DFT results

Calculations on the (111) surface of C15 CaNi2 [Fd-3m] with r²SCAN yield a work function of 2.7 eV.
With r²SCAN, we obtain for tetragonal TiNbFe4Sn2 [P4/mmm, No. 123] a magnetic moment of 0.0 μB/atom.
Calculations on rhombohedral MgScN [R-3m, No. 166] with r²SCAN (remark: the magnetic order is undecided) yield a magnetic moment of 0.0 μB/atom.
With r²SCAN, we obtain for LaNiSn [Pnma] a volume of 22 Å³/atom.
With r²SCAN, we obtain for tetragonal NiPd5Te [P4/mmm, No. 123] a density of 10.35 g/cm³, an energy above competing phases of 49 meV/atom, a cohesive energy of 4.05 eV/atom and a states at Fermi level of 0.43 per eV per atom.
Calculations on PdAs2S4 [C2/c] with r²SCAN+rVV10 yield a volume of 23 Å³/atom.
With r²SCAN, we obtain for rhombohedral CrIrO6 [R-3, No. 148] a bulk modulus of 80 GPa.
With r²SCAN, we obtain for triclinic Zn2GeN2 [P1, No. 1] (ISPIN = 1) a volume of 12 Å³/atom.
Calculations on hexagonal Ca2CuSnGeAs [P63mc, No. 186] with r²SCAN yield a volume of 23 Å³/atom.
Calculations on an orthorhombic RbK2LiGe2Si2(101) slab [Pnma, No. 62] with r²SCAN yield a surface energy of 0.3 J/m2.
With r²SCAN, we obtain for trigonal CoRu2 [P-3m1, No. 164] (remark: the magnetic order is undecided) a magnetic moment of 0.0 μB/atom.
Calculations on SiSeF8 [P-1] with r²SCAN+rVV10 yield a density of 2.90 g/cm³, an energy above competing phases of 14 meV/atom and a cohesive energy of 4.07 eV/atom.
Calculations on cubic Ti3Mn3N [Fd-3m, No. 227] with GGA-PBEsol yield a largest atomic moment of 0.47 μB, a magnetisation of 0.00 T, a size of the spin polarisation at Fermi level of 0.00 % and a lead of parallel spins over the best other order of -4 meV per magnetic atom.
With r²SCAN+U, we obtain for monoclinic Cu10Fe2Sc11ZrO25N [Pm, No. 6] a bulk modulus of 153 GPa.
With r²SCAN, we obtain for a tetragonal TiMoAl6(110) slab [P4/mmm, No. 123] a work function of 4.1 eV.
With r²SCAN+rVV10, we obtain for monoclinic ZrAg4As3 [P21/c, No. 14] a magnetic moment of 0.0 μB/atom.
With r²SCAN, we obtain for K4Sr8Nb5V7O36 [I-4m2] a formation energy of -3.0 eV/atom.
Calculations on orthorhombic Cr2Si [Pnma, No. 62] with r²SCAN yield a largest atomic moment of 2.81 μB, a magnetisation of 0.00 T, a size of the spin polarisation at Fermi level of 0.00 % and a lead of parallel spins over the best other order of -172.9 meV per magnetic atom.
With r²SCAN, we obtain for the (101) surface of Co9Si [Imma] a surface energy of 2.3 J/m2.
Calculations on monoclinic Mn3ZrS5 [C2/m, No. 12] with r²SCAN+rVV10 yield a largest atomic moment of 4.27 μB, a magnetisation of 0.00 T and a lead of parallel spins over the best other order of -92 meV per magnetic atom.
With r²SCAN+U, we obtain for Fe2MoO6 [P42/mnm] a lead of the best altermagnetic order over the best other of -15.6 meV per magnetic atom.
With r²SCAN+rVV10, we obtain for an orthorhombic Mg2HgCdTe4(010) slab [Pmn21, No. 31] a surface energy of 0.3 J/m2.
Calculations on Cs4GeO3(NH2)2 [P21/c] with HSE yield a calculated least direct gap of 3.80 eV.
Calculations on monoclinic CuV4O10 [C2, No. 5] with r²SCAN (remark: the magnetic order is undecided) yield a largest atomic moment of 0.28 μB, a magnetisation of 0.06 T, a size of the spin polarisation at Fermi level of 100 % and a lead of parallel spins over the best other order of 0.1 meV per magnetic atom.